First-principles data

Formula, Space group, Method, Result
triclinic N9Sb, P-1, HSE06, calculated band gap Eg 3.27 eV
orthorhombic MnNi5, Cmmm, r2SCAN, bulk modulus B0 197 GPa